Calculations on the transition state of the first step in aqueous-phase Ga-N cleavage of the GaN model compound GaCl2(H2O)-NHGa(OH)2(H2O) by F⁻ (3 further explicit waters, etchant at 1 mol/L, a path on which the metal first binds the new group; at this point: Ga-F forms and 2 H transfers) with ωB97M-V/SMD//B3LYP-D4 yield a Wiberg bond order (WBO) of the gallium–nitrogen bond to the leaving group of 0.54, a central Ga atomic charge (IAO) of 1.03 e, a leaving-nitrogen IAO charge of -0.95 e and a WBI(Ga–F, forming) of 0.15.

With LAK on r²SCAN geometries, we obtain for a Ga atom (bonded to 4 O; 3.74 Å from the defect) at an O vacancy holding two H (charge 0; as two H on metals; the missing O was bonded to 1 In, 1 Ga and 1 Zn; nearest metals Zn at 1.8 Å, Ga at 2.1 Å, In at 2.6 Å, Ga at 3.1 Å and Ga at 3.2 Å) in amorphous In-Ga-Zn-O (In:Ga:Zn = 1:2:1) (remark: such values missed their lab check; a learned potential made the glass) a quadrupole interaction constant C_Q of the ⁷¹Ga nucleus of 17.6 MHz.

Calculations on an O atom (bonded to 2 In and 2 Zn; 3.40 Å from the defect) at an O vacancy with one H 3.5 Å away (charge -1; as H on metal; the missing O was bonded to 1 In and 3 Zn; the metals nearest to the vacant site are In at 1.6 Å, Zn at 1.9 Å, Zn at 2.6 Å, Zn at 2.6 Å and Zn at 3.0 Å) in amorphous In-Zn oxide (In:Zn = 1:5) with r2SCAN meta-GGA (remark: such values missed their lab check; a learned potential made the glass; metals trap two of the electrons, and in HSE06 such forms are almost never as stable as charge +1; includes a lasting rearrangement of the glass) yield a ¹⁷O quadrupolar coupling constant C_Q of 1.40 MHz and a η (EFG) of 0.85.

Calculations on an O atom (bonded to 3 In and 1 Zn; 2.75 Å from the defect) at an O vacancy holding two H (charge 0; as two H on metals; the missing O was bonded to 4 In; nearest metals In at 2.1 Å, In at 2.2 Å, In at 2.5 Å, In at 2.5 Å and Ga at 3.6 Å) in amorphous In-Ga-Zn oxide (In:Ga:Zn = 3:1:2) with LAK on r²SCAN geometries (remark: such values missed their lab check; a learned potential made the glass) yield a ¹⁷O quadrupolar coupling constant C_Q of -1.96 MHz.